[LC-ωPBE-D3(BJ)/SMD//B3LYP-D4] the aqueous oxidation of the Si-H bond of Si(SiH3)F2-H (a cluster model of silicon) by H2O2 with HF, 3 further explicit waters, etchant at 1 mol/L, its parts already together, multistep oxidation (remark: this method missed its lab check): maximum Gibbs energy rise from the reactants or any minimum to a later transition state at 25 °C = 95.9 kJ/mol, per-bond log10 TST rate (rate in s⁻¹) for 1 M preassociated etchant at T = 25 °C = -4.0
[LC-ωPBE-D3(BJ)/SMD//B3LYP-D4] aqueous cleavage of the Si-O bond of Si(OH)3-OAl(OH)3⁻ (a cluster model of a silicate of Al) by acid hydrolysis with H3O⁺, 3 additional explicit waters, etchant concentration 1 mol/L, associative mechanism, alternative to the lowest-energy path located (remark: this method missed its lab check; the metal has fewer neighbors than in many solids, so may react far more easily than its film; the metal may hold too few waters; forms with a further bridge, which can be much lower, were left out): maximum Gibbs energy rise from the reactants or any minimum to a later transition state at 25 °C = 81.9 kJ/mol
[ωB97M-V/C-PCM//B3LYP-D4] aqueous-phase Ge–O bond scission in the cluster model Ge(GeH3)2(OH)–OGeH3 of native GeOx, etchant H3PO4, 3 additional explicit water molecules, 1 M etchant, associative mechanism (remark: this method missed its lab check): maximum Gibbs energy rise from the reactants or any minimum to a later transition state at 25 °C = 68.6 kJ/mol, log10 of the pseudo-first-order Eyring rate constant per bond in s⁻¹ at 25 °C and 1 mol/L etchant = 0.8
[ωB97M-V/SMD//B3LYP-D4] Si(OH)3–CH3 + F⁻(aq) (Si–C cleavage, low-k OSG cluster model), cluster + 4 explicit waters, 1 mol dm⁻³ etchant, competing non-lowest path, dissociative (remark: this method missed its lab check; rough, as a constrained structure stands in for a saddle): maximum Gibbs energy rise from the reactants or any minimum to a later transition state at 25 °C = 196.9 kJ/mol
[r2SCAN-D4/SMD//B3LYP-D4] HF attack on a Si(OH)2F-OSi(OH)3 cluster representing SiO2 with Si–O bond rupture in aqueous medium, 2 additional explicit waters, etchant concentration 1 mol/L, associative mechanism, alternative to the lowest-energy path located (remark: this method missed its lab check): maximum Gibbs energy rise from the reactants or any minimum to a later transition state at 25 °C = 32.3 kJ/mol
[ωB97M-V/C-PCM//B3LYP-D4] H3PO4 attack on a SiF3-NHBH2 cluster representing SiBN with Si–N bond rupture in aqueous medium, 3 additional explicit water molecules, 1 M etchant, associative mechanism (remark: this method missed its lab check; ωB97M-V's Si-N barriers are far below those from measured etch rates): maximum Gibbs energy rise from the reactants or any minimum to a later transition state at 25 °C = 71.3 kJ/mol, log10 of the pseudo-first-order Eyring rate constant per bond in s⁻¹ at 25 °C and 1 mol/L etchant = 0.3
[LC-ωPBE-D3(BJ)/SMD//B3LYP-D4] aqueous cleavage of the Si-C bond of SiF3-C2H5 (a cluster model of a low-k film, as made or after a plasma) by water, competing associative path, not the lowest found, 3 extra explicit waters, pure water (remark: this method missed its lab check): maximum Gibbs energy rise from the reactants or any minimum to a later transition state at 25 °C = 144.7 kJ/mol
[LC-ωPBE-D3(BJ)/SMD//B3LYP-D4] H3PO4 attack on a SiF3-OSiH3 cluster representing SiO2 with Si–O bond rupture in aqueous medium, with 1 more explicit water and 1 M etchant, adduct-forming associative path (remark: this method missed its lab check): maximum Gibbs energy rise from the reactants or any minimum to a later transition state at 25 °C = 55.3 kJ/mol, log10 of the pseudo-first-order Eyring rate constant per bond in s⁻¹ at 25 °C and 1 mol/L etchant = 3.1
[ωB97M-V/SMD//B3LYP-D4] reaction of the OH⁻ anion with SiH2(GeH3)–GeH3 (model compound for SiGe) that cleaves the Si–Ge linkage in water, 4 extra explicit H2O, [etchant] = 1 M, direct, adduct-free alternative to the lowest pathway found (remark: this method missed its lab check; ωB97M-V's barriers for Ge and SiGe are far above those from measured etch rates): maximum Gibbs energy rise from the reactants or any minimum to a later transition state at 25 °C = 56.6 kJ/mol
[PBE0-D3(BJ)/SMD//B3LYP-D4] Si–C bond cleavage in the low-k organosilicate cluster model Si(OSiH3)2(OH)–CH3 by OH⁻ with N(CH3)4⁺ in aqueous solution, 3 additional explicit water molecules, 1 M preassociated etchant, associative pathway (remark: this method missed its lab check; B3LYP-D4 and ωB97M-V disagree, so the saddle may be misplaced): maximum Gibbs energy rise from the reactants or any minimum to a later transition state at 25 °C = 146.7 kJ/mol, per-bond log10 TST rate (rate in s⁻¹) for 1 M preassociated etchant at T = 25 °C = -12.9
[ωB97M-V/SMD//B3LYP-D4] the aqueous cleavage of the In-As bond of In(OH)2(H2O)-AsH2 (a cluster model of InAs) by HF, no further explicit waters, etchant at 1 mol/L, a second alternative to the lowest path found, a path on which the metal first binds the new group (remark: this method missed its lab check; the metal has fewer neighbors than in many solids, so may react far more easily than its film; the metal may hold too few waters; ωB97M-V's barriers on metals are below measured ones): maximum Gibbs energy rise from the reactants or any minimum to a later transition state at 25 °C = 123.9 kJ/mol
[ωB97M-V/SMD//B3LYP-D4] the aqueous cleavage of the Si-O bond of Si(OH)3-OAl(OH)3⁻ (a cluster model of a silicate of Al) by H3PO4, 3 further explicit waters, etchant at 1 mol/L, an alternative to the lowest path found, associative path (remark: this method missed its lab check; the metal has fewer neighbors than in many solids, so may react far more easily than its film; the metal may hold too few waters; forms with a further bridge, which can be much lower, were left out): maximum Gibbs energy rise from the reactants or any minimum to a later transition state at 25 °C = 73.9 kJ/mol
[LC-ωPBE-D3(BJ)/SMD//B3LYP-D4] the aqueous cleavage of the Si-N bond of Si(SiH3)2(NH2)-NHSiH3 (a cluster model of silicon-rich nitride) by H3PO4, 3 further explicit waters, etchant at 1 mol/L, associative path (remark: this method missed its lab check; rough, as its top isn't a saddle; ωB97M-V's Si-N barriers are far below those from measured etch rates): maximum Gibbs energy rise from the reactants or any minimum to a later transition state at 25 °C = 22.2 kJ/mol, log10 of the pseudo-first-order Eyring rate constant per bond in s⁻¹ at 25 °C and 1 mol/L etchant = 8.9
[r2SCAN-D4/SMD//B3LYP-D4] the aqueous cleavage of the Si-N bond of Si(NH2)(OH)2-NHSiH3 (a cluster model of silicon nitride) by HF with H3PO4, 3 further explicit waters, etchant at 1 mol/L, its parts already together, an alternative to the lowest path found, associative path (remark: this method missed its lab check; rough, as a constrained structure stands in for a saddle; ωB97M-V's Si-N barriers are far below those from measured etch rates): maximum Gibbs energy rise from the reactants or any minimum to a later transition state at 25 °C = 29.1 kJ/mol
[PBE0-D3(BJ)/SMD//B3LYP-D4] Si-Si scission by OH⁻(aq) (Si model cluster: SiF3-Si(SiH3)3), 3 additional explicit water molecules, 1 M etchant, associative mechanism (remark: this method missed its lab check): maximum Gibbs energy rise from the reactants or any minimum to a later transition state at 25 °C = 38.8 kJ/mol, log10 of the pseudo-first-order Eyring rate constant per bond in s⁻¹ at 25 °C and 1 mol/L etchant = 6.0
[ωB97M-V/SMD//B3LYP-D4] F⁻ attack on a SiH2(GeH3)-GeH3 cluster representing SiGe with Si–Ge bond rupture in aqueous medium, no further explicit solvent waters, etchant at 1 M, associative pathway (remark: this method missed its lab check; rough, as its top isn't a saddle; with so few waters the barrier may be far off; ωB97M-V's barriers for Ge and SiGe are far above those from measured etch rates): maximum Gibbs energy rise from the reactants or any minimum to a later transition state at 25 °C = 24.5 kJ/mol, log10 of the pseudo-first-order Eyring rate constant per bond in s⁻¹ at 25 °C and 1 mol/L etchant = 8.5
[ωB97M-V/C-PCM//B3LYP-D4] the aqueous cleavage of the Si-H bond of Si-H on the dimer of a nine-atom cage cut from Si(100) and capped with H (a cluster model of silicon) by OH⁻ with N(CH3)4⁺, 3 further explicit waters, etchant at 1 mol/L, its parts already together, associative path (remark: this method missed its lab check): maximum Gibbs energy rise from the reactants or any minimum to a later transition state at 25 °C = 57.9 kJ/mol, per-bond log10 TST rate (rate in s⁻¹) for 1 M preassociated etchant at T = 25 °C = 2.6
[r2SCAN-D4/SMD//B3LYP-D4] Si-H oxidation in SiH2(NH2)-H by aqueous HO2⁻ (H-rich nitride or polysilazane cluster model), pathway other than the lowest located, oxidation via two or more elementary steps, 3 additional waters treated explicitly, 1 molar etchant (remark: this method missed its lab check; rough, as a constrained structure stands in for a saddle): maximum Gibbs energy rise from the reactants or any minimum to a later transition state at 25 °C = 45.9 kJ/mol
[PBE0-D3(BJ)/SMD//B3LYP-D4] reaction of HCl with the scandium silicate model compound Sc(OH)2(H2O)-OSi(OH)3 to break the Sc–O bond under aqueous conditions, microsolvated by 3 additional waters, etchant at 1 mol L⁻¹ with its components already associated, alternative to the lowest-energy path found, new group first adds to the metal (remark: this method missed its lab check; the metal has fewer neighbors than in many solids, so may react far more easily than its film; the metal may hold too few waters; ωB97M-V's barriers on metals are below measured ones; forms with a further bridge, which can be much lower, were left out): maximum Gibbs energy rise from the reactants or any minimum to a later transition state at 25 °C = 62.5 kJ/mol
[ωB97M-V/SMD//B3LYP-D4] Si–Si oxidation by ClO⁻(aq) in silicon modeled as the SiHF2-SiH3 cluster, stepwise oxidative pathway, 1 M etchant, 3 added explicit waters (remark: this method missed its lab check; another path, with a much lower barrier, may be taken instead; a deeper minimum may come first, from which it would be higher; rough, as its top isn't a saddle; only the oxidant's O transfer was searched, and its Cl transfer may be much faster): maximum Gibbs energy rise from the reactants or any minimum to a later transition state at 25 °C = 32.8 kJ/mol, log10 of the pseudo-first-order Eyring rate constant per bond in s⁻¹ at 25 °C and 1 mol/L etchant = 7.0, log_10 of the second-order transition-state theory rate constant per bond in M⁻¹ s⁻¹ (25 °C, dilute limit) = 7.0
[PBE0-D3(BJ)/SMD//B3LYP-D4] the aqueous cleavage of the Mo-O bond of MoO2(OH)-OMoO2OH (a cluster model of MoO3) by acetic acid, 3 further explicit waters, etchant at 1 mol/L, an alternative to the lowest path found, a path on which the metal first binds the new group (remark: this method missed its lab check; the metal has fewer neighbors than in many solids, so may react far more easily than its film; the metal may hold too few waters; ωB97M-V's barriers on metals are below measured ones; forms with a further bridge, which can be much lower, were left out): maximum Gibbs energy rise from the reactants or any minimum to a later transition state at 25 °C = 43.5 kJ/mol
[DLPNO-CCSD(T)/CBS//B3LYP-D4 plus ωB97M-V/SMD solvation] Si–Si oxidation by ClO⁻(aq) in silicon modeled as the SiH(OH)2-SiH3 cluster, stepwise oxidative pathway, 1 M etchant, 3 added explicit waters (remark: this method missed its lab check; only the oxidant's O transfer was searched, and its Cl transfer may be much faster): maximum Gibbs energy rise from the reactants or any minimum to a later transition state at 25 °C = 37.3 kJ/mol, log10 of the pseudo-first-order Eyring rate constant per bond in s⁻¹ at 25 °C and 1 mol/L etchant = 6.3
[ωB97M-V/C-PCM//B3LYP-D4] reaction of the OH⁻ anion with InCl2(H2O)–NHIn(OH)2(H2O) (model compound for InN) that cleaves the In–N linkage in water, extra explicit H2O: 3, etchant: 1 mol/L, reaction type: hydrolysis (remark: this method missed its lab check; the metal has fewer neighbors than in many solids, so may react far more easily than its film; the metal may hold too few waters; ωB97M-V's barriers on metals are below measured ones; forms with a further bridge, which can be much lower, were left out): maximum Gibbs energy rise from the reactants or any minimum to a later transition state at 25 °C = 59.1 kJ/mol, log10 of the pseudo-first-order Eyring rate constant per bond in s⁻¹ at 25 °C and 1 mol/L etchant = 2.4
[LC-ωPBE-D3(BJ)/SMD//B3LYP-D4] B–O bond cleavage in B(OH)2-OSi(OH)3 (a borosilicate glass cluster model) by H3PO4 in aqueous solution, no further explicit solvent waters, etchant at 1 M, associative pathway (remark: this method missed its lab check): maximum Gibbs energy rise from the reactants or any minimum to a later transition state at 25 °C = 50.0 kJ/mol, log10 of the pseudo-first-order Eyring rate constant per bond in s⁻¹ at 25 °C and 1 mol/L etchant = 4.0
[ωB97M-V/C-PCM//B3LYP-D4] Si–O bond cleavage in Si(OH)F2-OSi(OH)3 (a cluster model of SiO2) by aqueous F⁻ in the presence of NH4⁺, 3 more waters included explicitly, 1 mol dm⁻³ etchant with its components already associated, proceeds associatively, not by the lowest path found (remark: this method missed its lab check): maximum Gibbs energy rise from the reactants or any minimum to a later transition state at 25 °C = 79.1 kJ/mol
[r2SCAN-D4/SMD//B3LYP-D4] reaction in which OH⁻ cleaves the Zr–N bond of Zr(OH)3-NHZr(OH)3, a model fragment of an oxidised zirconium nitride surface, in an aqueous medium, extra explicit H2O: 3, etchant: 1 mol/L, reaction type: hydrolysis (remark: this method missed its lab check; the metal has fewer neighbors than in many solids, so may react far more easily than its film; the metal may hold too few waters; ωB97M-V's barriers on metals are below measured ones; forms with a further bridge, which can be much lower, were left out): maximum Gibbs energy rise from the reactants or any minimum to a later transition state at 25 °C = 49.8 kJ/mol, log10 of the pseudo-first-order Eyring rate constant per bond in s⁻¹ at 25 °C and 1 mol/L etchant = 4.1
[LC-ωPBE-D3(BJ)/SMD//B3LYP-D4] aqueous cleavage of the Si-O bond of SiF-O at a corner of the prism Si6O9, on the edge between its two triangles, whose other corners bear H (a cluster model of SiO2) by F⁻, 3 additional explicit water molecules, 1 M etchant, associative mechanism (remark: this method missed its lab check): maximum Gibbs energy rise from the reactants or any minimum to a later transition state at 25 °C = 54.5 kJ/mol, log10 of the pseudo-first-order Eyring rate constant per bond in s⁻¹ at 25 °C and 1 mol/L etchant = 3.2
[ωB97M-V/SMD//B3LYP-D4] Si–O bond cleavage by aqueous HF2⁻ in the low-k organosilicate cluster model Si(CH3)(OH)2-OSiH3, 4 additional explicit waters, etchant concentration 1 mol/L, associative mechanism, alternative to the lowest-energy path located (remark: this method missed its lab check): maximum Gibbs energy rise from the reactants or any minimum to a later transition state at 25 °C = 59.3 kJ/mol
[LC-ωPBE-D3(BJ)/SMD//B3LYP-D4] the aqueous cleavage of the Si-O bond of Si(OH)F2-OH by H2F3⁻, 3 further explicit waters, etchant at 1 mol/L, an alternative to the lowest path found, associative path (remark: this method missed its lab check): maximum Gibbs energy rise from the reactants or any minimum to a later transition state at 25 °C = 34.8 kJ/mol
[ωB97M-V/SMD//B3LYP-D4] the aqueous cleavage of the Si-N bond of Si(NH2)(OH)2-NHSiH3 (a cluster model of silicon nitride) by HO2⁻ (keeping its O-O bond), 3 further explicit waters, etchant at 1 mol/L, associative path (remark: this method missed its lab check; a deeper minimum may come first, from which it would be higher; ωB97M-V's Si-N barriers are far below those from measured etch rates): maximum Gibbs energy rise from the reactants or any minimum to a later transition state at 25 °C = 39.1 kJ/mol, log10 of the pseudo-first-order Eyring rate constant per bond in s⁻¹ at 25 °C and 1 mol/L etchant = 5.9, log_10 of the second-order transition-state theory rate constant per bond in M⁻¹ s⁻¹ (25 °C, dilute limit) = 5.9
[ωB97M-V/SMD//B3LYP-D4] tin silicate model compound SiF3-OSn(OH)3 undergoing Si–O cleavage by HF2⁻ in aqueous medium, 3 additional explicit water molecules, 1 M etchant, associative mechanism (remark: this method missed its lab check; another path, with a much lower barrier, may be taken instead; the metal has fewer neighbors than in many solids, so may react far more easily than its film; the metal may hold too few waters; forms with a further bridge, which can be much lower, were left out): maximum Gibbs energy rise from the reactants or any minimum to a later transition state at 25 °C = 28.3 kJ/mol, log10 of the pseudo-first-order Eyring rate constant per bond in s⁻¹ at 25 °C and 1 mol/L etchant = 7.8
[PBE0-D3(BJ)/SMD//B3LYP-D4] the aqueous cleavage of the Si-O bond of Si(OSi(OH)3)2(OH)-OSi(OH)3 (a cluster model of SiO2) by water (helped by H3PO4), 3 further explicit waters, etchant at 1 mol/L, associative path (remark: this method missed its lab check): maximum Gibbs energy rise from the reactants or any minimum to a later transition state at 25 °C = 78.8 kJ/mol, log10 of the pseudo-first-order Eyring rate constant per bond in s⁻¹ at 25 °C and 1 mol/L etchant = -1.0